According to HISS, a 2D form of InAgP2Se6 (P-31c) (layer number N = 1) has a VBM depth below vacuum of 6.36 eV.

According to PBEsol, P incorporated on the Se sublattice in Al2CuSe4 (P-42m) (1 in every 16 substituted) (remark: doubtful: a reported test of magnetic order or of stability may not show what is said of it) has a substitutional energy of 1.21 eV.

At the HSE06 level, Cl incorporated on the N sublattice in indium(III) nitride (F-43m) (1 in every 16 substituted) (remark: doubtful) shows a total spin moment m_s of the cell of 0.250 Bohr magnetons and a maximum spin magnetic moment on a single atom of 0.009 Bohr magnetons.

According to EAM (force field), Mg5Zr4 (I4/mmm) has a bulk modulus B_0 of 81 GPa.

At the LDA level, a neutral vanadium antisite on the Se site in a sheet of vanadium(IV) selenide (supercell of 36 atoms) (remark: doubtful: the moment doesn't fit the electron count, so bands are partly filled on this k-mesh) shows a total spin moment m_s of the cell of 4.439 Bohr magnetons and a maximum spin magnetic moment on a single atom of 0.689 Bohr magnetons.

According to r2SCAN+D3(BJ)-ATM, the neutral Nb vacancy in NbBa2N3 (C2/c) (supercell of 24 atoms) has a total spin moment m_s of the cell of 5 Bohr magnetons and a maximum spin magnetic moment on a single atom of 1.569 Bohr magnetons.

At the HSE12s level, Cu incorporated on the Au sublattice in SnAu2In2 (P-3m1) (1 in every 12 substituted) shows a mean density of states in a window of roughly ±0.4 eV centred on E_F of 0.378 states/eV per atom.

According to PBEsol+D3(BJ), the neutral In vacancy (next to 2 N and 2 P) in Al2In2N3P (Pm) (biaxially strained by -2.4% in the (001) plane (ordered-cell indices), supercell of 32 atoms) has a total spin moment m_s of the cell of 0.991 Bohr magnetons and a maximum spin magnetic moment on a single atom of 0.170 Bohr magnetons.